DFT results

isolated Co adatom on 2 ML of pseudomorphic Cu on Ru(0001); RPBE (remark: the same calculation in r2SCAN+rVV10 missed its lab check on metal adatoms; the added element's arrangement is assumed); adatom adsorption energy E_ads (gas-phase atom as zero, negative if bound): -2.342 eV
single hafnium atom on the (111) face of copper; r²SCAN+rVV10 (remark: this method missed its lab check on metal adatoms); adatom adsorption energy E_ads (gas-phase atom as zero, negative if bound): -4.302 eV
single adsorbed molybdenum atom on (0001)-oriented titanium strained 3% in biaxial tension; PBEsol (remark: the same calculation in r2SCAN+rVV10 missed its lab check on metal adatoms; functionals disagree on its spin); adatom adsorption energy E_ads (gas-phase atom as zero, negative if bound): -5.572 eV
individual fluorine adatom on the surface of monolayer 1T-HfSe₂; HSE06+D3(BJ)//r²SCAN+rVV10 (remark: not checked against measurements; the program warned about an electronic state; may depend on the cell and k-mesh); adatom adsorption energy E_ads (gas-phase atom as zero, negative if bound): -2.562 eV
Al adatom (single) on Al(111), top layer Al_3Mg in composition; r²SCAN+rVV10 (remark: this method missed its lab check on metal adatoms; the added element's arrangement is assumed); adatom adsorption energy E_ads (gas-phase atom as zero, negative if bound): -3.137 eV
single adatom of Mo on Ta(110) with one quarter of its top-layer sites taken by Ge; RPBE (remark: the same calculation in r2SCAN+rVV10 missed its lab check on metal adatoms; a lower site may have been missed; the adatom is metastable, as it's lower once it enters or rearranges the surface; the clean slab's structure differs between functionals; the added element's arrangement is assumed); adatom adsorption energy E_ads (gas-phase atom as zero, negative if bound): -4.772 eV
a single Mg adatom on bare TiN(100); rev-vdW-DF2 (remark: the same calculation in r2SCAN+rVV10 missed its lab check on metal adatoms; the program warned about an electronic state); adatom adsorption energy E_ads (gas-phase atom as zero, negative if bound): -0.614 eV
single magnesium atom on the (100) face of tungsten; r²SCAN+rVV10 (remark: this method missed its lab check on metal adatoms; the program warned about an electronic state; the slab's magnetism may be an artefact); adatom adsorption energy E_ads (gas-phase atom as zero, negative if bound): -2.662 eV